DFT results

HSE06 ΔSCF on r²SCAN+rVV10 geometries gives a surface Y atom (bonded to 6 O, and to O of the adsorbate; 1.5 Å below the adsorbate-free surface's top heavy atom) beside reacted acetic acid (split into C2H3O2 (on Y) and H (on O)) on hydroxylated bixbyite Y2O3(111), with 3.1 bridging OH per nm² (coverage 0.52 per nm²) (remark: its lab check passed, but had no case like this; other products may be lower; less sure for a transition metal in a compound) an yttrium 3d5/2 core-electron binding energy shift (ΔCEBE) from the same level in the substrate of 0.51 eV.